Simulation summary

At the MS1 level, BaSrPdAg (Amm2) (-2% biaxial strain in the (001) plane) shows a density of states within about 0.2 eV of the Fermi level of 0.495 states/eV per atom, a mean Fermi velocity of 5.175 10⁵ m/s, an energy relative to the unstrained cell of 4.264 meV/atom and a mean in-plane stress, positive in tension of -1.047 GPa. At the OFR2 level, Mo3Ni2 (C2/m) (on the lattice of Fe3Ni2) shows a density of states within about 0.2 eV of the Fermi level of 0.401 states/eV per atom.